{"formula": "clean Si(001)-2x1, rebonded SB-stepped", "case": "reaction GeCl2(g) → GeCl2* (addition to dangling bonds; the Ge atom bridges the two sites) at two neighbouring rebonded atoms at a step's foot (bare Si and bare Si), cell cross-section 4.73 nm² parallel to the surface", "xc": "r2SCAN+rVV10", "remark": "a structure isn't fully relaxed; the steps were kept buckled, though a level form with spins is lower in some methods", "length of the new Ge-Si bond in the product (shorter of two) [Å]": 2.48, "length of the new Ge-Si bond in the product (longer of two) [Å]": 2.49}